We ran r²SCAN+rVV10 on orthorhombic WTiB2 [Amm2, #38] and found that its density of electronic states g(E) within roughly 0.4 eV on either side of the Fermi level is 0.209 states/eV per atom.

When Al substituting for Zn in La6CoZn2 [P-62m] (1 in 6) is calculated with HSE12s, the density of electronic states g(E) within roughly 0.4 eV on either side of the Fermi level is 1.028 states/eV per atom.

We ran PBEsol on Zn substituting for Au (next to 5 Au and 6 Cu) in Au6Cu5 [Immm] (1 in 18) and found that its density of electronic states g(E) within roughly 0.4 eV on either side of the Fermi level is 0.290 states/eV per atom.

We ran r2SCAN on substitutional Si on the Ga site (SiGa) in trigonal SnGa2Co2 [P-3m1, #164] (25% Si substitution) and found that its density of electronic states g(E) within roughly 0.4 eV on either side of the Fermi level is 0.568 states/eV per atom.

We ran r2SCAN on substitutional Cd on the Ta site (Cd_Ta) in C15 V2Ta [Fd-3m, #227] (on 1 of 8 sublattice sites) and found that its density of electronic states g(E) within roughly 0.4 eV on either side of the Fermi level is 0.938 states/eV per atom.

When trigonal Al5CuTi4 [P3m1, #156] is calculated with HSE06, the density of electronic states g(E) within roughly 0.4 eV on either side of the Fermi level is 0.480 states/eV per atom.

When tetragonal Al4Ru5Ta [P4/mmm, #123] is calculated with HSE06, the density of electronic states g(E) within roughly 0.4 eV on either side of the Fermi level is 0.394 states/eV per atom.

When cubic Cu4IrHf [F-43m, #216] is calculated with BEEF-vdW, the density of electronic states g(E) within roughly 0.4 eV on either side of the Fermi level is 0.628 states/eV per atom.

When a neutral Ta antisite on the Hf site (TaHf) (site 3 of 4) in triclinic TaHf4SSe9 [P1, #1] (30-atom supercell) is calculated with rVV10, the density of electronic states g(E) within roughly 0.4 eV on either side of the Fermi level is 0.279 states/eV per atom.

When substitutional Pt on the Cu site (PtCu) in cubic Cu3SbS4 [P-43m, #215] (on 1 of 12 sublattice sites) is calculated with PBEsol, the density of electronic states g(E) within roughly 0.4 eV on either side of the Fermi level is 0.429 states/eV per atom.

We ran HSE06 on a neutral B interstitial in YSc2Zn [P4/mmm] (32-atom cell) and found that its density of electronic states g(E) within roughly 0.4 eV on either side of the Fermi level is 0.844 states/eV per atom.

When substitutional vanadium on the Nb site (8-fold site) in tetragonal CrMo3Nb4 [P4/mmm, #123] (on 1 of 16 sublattice sites) is calculated with SG4, the density of electronic states g(E) within roughly 0.4 eV on either side of the Fermi level is 0.828 states/eV per atom.

We ran HSE06 on Ge substituting for Al in CaCu2AlS4 [I-42m] (1 in 4) and found that its density of electronic states g(E) within roughly 0.4 eV on either side of the Fermi level is 0.282 states/eV per atom.

We ran HISS on a neutral Ir-site vacancy (VIr) in tetragonal AlCoIrTi [P4mm, #99] (32-atom supercell) and found that its density of electronic states g(E) within roughly 0.4 eV on either side of the Fermi level is 0.252 states/eV per atom.

We ran r2SCAN on a neutral Ba vacancy in Ba2Au3 [R-3m] (35-atom cell) and found that its density of electronic states g(E) within roughly 0.4 eV on either side of the Fermi level is 0.488 states/eV per atom.

When substitutional Br on the Se site (BrSe) (4-fold site) in monoclinic Te3Se4 [C2/m, #12] (on 1 of 20 sublattice sites) is calculated with rVV10, the density of electronic states g(E) within roughly 0.4 eV on either side of the Fermi level is 0.281 states/eV per atom.

When tetragonal CuAg2SbS4 [I-42m, #121] is calculated with r²SCAN+D3(BJ)+SOC (remark: doubtful: the average over energy may be far from the value at the Fermi level itself, and can even change the other way), the density of electronic states g(E) within roughly 0.4 eV on either side of the Fermi level is 0.177 states/eV per atom.

We ran PBEsol on tetragonal AuRu2Sc3 [P4/mmm, #123] and found that its density of electronic states g(E) within roughly 0.4 eV on either side of the Fermi level is 0.430 states/eV per atom.

We ran r2SCAN on V substituting for Zr (6-fold site) in Zr3W3Al2C4 [P-3m1] (1 in 12) and found that its density of electronic states g(E) within roughly 0.4 eV on either side of the Fermi level is 0.368 states/eV per atom.

When orthorhombic CoHfSi [Pnma, #62] is calculated with LDA, the density of electronic states g(E) within roughly 0.4 eV on either side of the Fermi level is 0.693 states/eV per atom.

We ran EV93 on Pt5Al [Cmmm] and found that its density of electronic states g(E) within roughly 0.4 eV on either side of the Fermi level is 0.723 states/eV per atom.

We ran r2SCAN on monoclinic PdHfZr2Si4 [Pm, #6] and found that its density of electronic states g(E) within roughly 0.4 eV on either side of the Fermi level is 0.471 states/eV per atom.

We ran HSEsol on hexagonal Sn3Pd2RuMg3 [P-62m, #189] and found that its density of electronic states g(E) within roughly 0.4 eV on either side of the Fermi level is 0.325 states/eV per atom.

When a neutral Al-site vacancy (VAl) (next to 12 Al) in cubic Al7Ni [Fm-3m, #225] (64-atom supercell) is calculated with r²SCAN+rVV10 (remark: doubtful), the density of electronic states g(E) within roughly 0.4 eV on either side of the Fermi level is 0.438 states/eV per atom.